Computed values

non-crystalline InGaZnO4 formed by cooling at 3 kelvin per picosecond, Zn atom (neighbours O at 1.92, 2.10 and 2.11 Å; H at 1.58 Å; nearest metal Ga at 2.94 Å; 1.58 Å from the defect) at an O vacancy holding one H (charge -1; as H on metal; the missing O was bonded to 1 Ga and 3 Zn; nearest metals Zn at 2.0 Å, Ga at 2.0 Å, In at 2.1 Å, Zn at 2.8 Å and Ga at 2.9 Å) by LAK ΔSCF on r2SCAN geometries (remark: not checked against measurements; a learned potential made the glass; metals trap two of the electrons, and in HSE06 such forms are almost never as stable as charge +1; without the cell's charged background, about 0.2 eV higher per unit of positive charge) → core-level Zn 2p binding-energy shift (relative to its element's mean in the defect-free film) 0.19 eV